## gas-phase reaction Cd(OtBu)2 → Cd(OH)(OtBu) + Me2C=CH2
CCSD(T)//PBE0-D3(BJ) results
remark: not checked against measurements
reaction enthalpy at 298 K: 63.7 kJ/mol